First-principles data

| Compound | Space group | Method | Result |
|---|---|---|---|
| BiNbPd | I4/mmm, no. 139 | r2SCAN | plasma frequency 5.16 eV; rms electron group velocity at EF 5.27 ×10⁵ m/s; ρ·λ 10.6 ×10⁻¹⁶ Ω m²; minimum plasma energy ħω_p 2.62 eV; max. plasma freq. 6.05 eV; resistivity scaling figure of merit ρλ for the best axis 7.89 ×10⁻¹⁶ Ω m² |
| In5Sr6Zn | Cmmm, no. 65 | r2SCAN | plasma frequency 4.57 eV; rms electron group velocity at EF 6.95 ×10⁵ m/s; ρ·λ 17.6 ×10⁻¹⁶ Ω m²; minimum plasma energy ħω_p 3.76 eV; max. plasma freq. 4.93 eV; resistivity scaling figure of merit ρλ for the best axis 15.2 ×10⁻¹⁶ Ω m² |
| GaS4Sc8 | I4/m, no. 87 | r2SCAN | plasma frequency 2.00 eV; rms electron group velocity at EF 2.63 ×10⁵ m/s; ρ·λ 35.1 ×10⁻¹⁶ Ω m²; minimum plasma energy ħω_p 1.78 eV; max. plasma freq. 2.39 eV; resistivity scaling figure of merit ρλ for the best axis 28.4 ×10⁻¹⁶ Ω m² |
| Mg6Zn6In | Immm | r2SCAN | plasma frequency 6.94 eV; rms electron group velocity at EF 9.92 ×10⁵ m/s; ρ·λ 10.8 ×10⁻¹⁶ Ω m²; minimum plasma energy ħω_p 6.55 eV; max. plasma freq. 7.23 eV; resistivity scaling figure of merit ρλ for the best axis 10.0 ×10⁻¹⁶ Ω m² |
| As3La6P2Se | C2/m, no. 12 | r2SCAN+rVV10 | plasma frequency 2.81 eV; rms electron group velocity at EF 6.47 ×10⁵ m/s; ρ·λ 40.9 ×10⁻¹⁶ Ω m²; minimum plasma energy ħω_p 2.65 eV; max. plasma freq. 2.92 eV; resistivity scaling figure of merit ρλ for the best axis 37.4 ×10⁻¹⁶ Ω m² |
| Co8Y3 | Im-3m, no. 229 | r2SCAN | plasma frequency 2.03 eV; rms electron group velocity at EF 2.16 ×10⁵ m/s; ρ·λ 31.3 ×10⁻¹⁶ Ω m²; charge-current spin polarization Pj 65 % |
| Er3Ge3Ru2 | Cmcm, no. 63 | r2SCAN | plasma frequency 2.21 eV; rms electron group velocity at EF 3.13 ×10⁵ m/s; ρ·λ 33.5 ×10⁻¹⁶ Ω m²; minimum plasma energy ħω_p 1.75 eV; max. plasma freq. 2.84 eV; resistivity scaling figure of merit ρλ for the best axis 21.8 ×10⁻¹⁶ Ω m² |
| CuGaIn | P42/mmc, no. 131 | r2SCAN | plasma frequency 8.40 eV; rms electron group velocity at EF 12.7 ×10⁵ m/s; ρ·λ 9.18 ×10⁻¹⁶ Ω m²; minimum plasma energy ħω_p 8.36 eV; max. plasma freq. 8.42 eV; resistivity scaling figure of merit ρλ for the best axis 9.10 ×10⁻¹⁶ Ω m² |
| InNbTe2 | P-6m2, no. 187 | r2SCAN+rVV10 | plasma frequency 2.77 eV; rms electron group velocity at EF 4.22 ×10⁵ m/s; ρ·λ 29.3 ×10⁻¹⁶ Ω m²; minimum plasma energy ħω_p 2.35 eV; max. plasma freq. 2.96 eV; resistivity scaling figure of merit ρλ for the best axis 26.5 ×10⁻¹⁶ Ω m² |
| NTc8 | P-3m1, no. 164 | r2SCAN | plasma frequency 5.16 eV; rms electron group velocity at EF 4.27 ×10⁵ m/s; ρ·λ 8.44 ×10⁻¹⁶ Ω m²; minimum plasma energy ħω_p 4.80 eV; max. plasma freq. 5.81 eV; resistivity scaling figure of merit ρλ for the best axis 6.94 ×10⁻¹⁶ Ω m² |
| Ru3SiV2 | Cmmm, no. 65 | r2SCAN | plasma frequency 2.86 eV; rms electron group velocity at EF 2.80 ×10⁵ m/s; ρ·λ 18.1 ×10⁻¹⁶ Ω m²; minimum plasma energy ħω_p 2.31 eV; max. plasma freq. 3.44 eV; resistivity scaling figure of merit ρλ for the best axis 12.6 ×10⁻¹⁶ Ω m² |
| Sc6SiZn23 | Fm-3m, no. 225 | r2SCAN | plasma frequency 3.18 eV; rms electron group velocity at EF 4.24 ×10⁵ m/s; ρ·λ 22.8 ×10⁻¹⁶ Ω m² |
| Ga8Pd3Y3 | Immm, no. 71 | r2SCAN | plasma frequency 3.11 eV; rms electron group velocity at EF 4.17 ×10⁵ m/s; ρ·λ 24.3 ×10⁻¹⁶ Ω m²; minimum plasma energy ħω_p 2.77 eV; max. plasma freq. 3.44 eV; resistivity scaling figure of merit ρλ for the best axis 20.8 ×10⁻¹⁶ Ω m² |
| Ca3Pt2As4 | C2/m | r2SCAN | plasma frequency 3.42 eV; rms electron group velocity at EF 5.27 ×10⁵ m/s; ρ·λ 25.4 ×10⁻¹⁶ Ω m²; minimum plasma energy ħω_p 1.79 eV; max. plasma freq. 4.67 eV; resistivity scaling figure of merit ρλ for the best axis 15.6 ×10⁻¹⁶ Ω m² |
| AuBa8Mg2 | C2/m, no. 12 | r2SCAN | plasma frequency 1.41 eV; rms electron group velocity at EF 2.15 ×10⁵ m/s; ρ·λ 57.4 ×10⁻¹⁶ Ω m²; minimum plasma energy ħω_p 1.25 eV; max. plasma freq. 1.48 eV; resistivity scaling figure of merit ρλ for the best axis 51.0 ×10⁻¹⁶ Ω m² |
| B2GaMg2Ru5 | Pmc21, no. 26 | r2SCAN | plasma frequency 3.52 eV; rms electron group velocity at EF 3.01 ×10⁵ m/s; ρ·λ 14.8 ×10⁻¹⁶ Ω m²; minimum plasma energy ħω_p 1.56 eV; max. plasma freq. 5.63 eV; resistivity scaling figure of merit ρλ for the best axis 6.53 ×10⁻¹⁶ Ω m² |